First-principles data

HfB2 in No. 191, interstitial Ir (Ir_i) diffusion by DFT-r2SCAN (remark: not checked against measurements) → barrier to migration parallel to the (001) plane 4.17 eV, upper bound on the migration barrier for three-dimensional diffusion 4.65 eV, ΔE (true interstitial − most stable form, on a host atom's site) 3.82 eV, diffusion barrier between interstitial sites, excluding paths that rest on a host atom's site 0.35 eV
ZrSiO4 in I41/amd, Mn migration by the interstitial mechanism, path: the lowest for long-range travel along one line, charge +3 by DFT-r2SCAN (remark: not checked against measurements) → migration energy ΔEm 0.70 eV, activation volume for migration (positive when the barrier increases with pressure) 0.8 Å3
RhSi in No. 62, Sn diffusing by the vacancy mechanism, substitutional on the Si site, paired with a Si vacancy, b < a < c setting by PBEsol on r2SCAN geometries (remark: not checked against measurements; activation energies built on it missed their lab check) → Em along [010] 1.43 eV, upper bound on the migration barrier for three-dimensional diffusion 2.72 eV, peak energy of the highest impurity–vacancy exchange step, measured from the most strongly bound impurity–vacancy pair 1.38 eV
ZrB2 in P6/mmm, Sb migration by the vacancy mechanism, on Zr's site, paired with a vacancy of Zr by RPBE on r2SCAN geometries (remark: not checked against measurements; an upper bound; activation energies built on it missed their lab check) → barrier to migration parallel to the (001) plane 4.80 eV, upper bound on the migration barrier for three-dimensional diffusion 8.12 eV, peak energy of the highest impurity–vacancy exchange step, measured from the most strongly bound impurity–vacancy pair 0.88 eV